When CaCd2P2 (P-3m1) is calculated with HSE06 with spin–orbit coupling, the S<sub>undoped</sub>(900 K) is -411 μV K⁻¹.
We ran r2SCAN on LaPd6Si4 (P-6m2) and found that its rms Fermi velocity is 0.47 ×10⁶ m/s, its logarithmic average phonon frequency ω<sub>log</sub> is 16 meV, its ħω̄_2 is 22 meV, its λ⟨ω²⟩ is 170 meV², its phonon energy ħω where cumulative λ(ω) reaches λ/2 is 15 meV and its highest phonon energy ħω_max is 42 meV.
When Ti<sub>2</sub>AlC MAX phase is calculated with r2SCAN, the resistivity ρ<sub>a</sub> at T = 300 K is 8.4 μΩ cm and the resistivity ρ<sub>c</sub> at T = 300 K is 33 μΩ cm. In the lab, it shows a resistivity of 36 μΩ cm (211 MAX phase, 300 K) and a resistivity of 40 μΩ cm (ceramic).
When free carriers (electrons) in Al<sub>2</sub>CS (I-42d) is calculated with HSE06 with spin–orbit coupling, the maximum PF/τ at 300 K is 4.5 ×10¹⁰ W/(m K² s), the maximum PF/τ at 600 K is 16 ×10¹⁰ W/(m K² s) and the maximum PF/τ at 900 K is 31 ×10¹⁰ W/(m K² s).